First-principles data

When the (22-41)[1-100] STGB in hcp Ti is calculated with r²SCAN, the d_min(Ti-Ti) is 2.65 angstrom.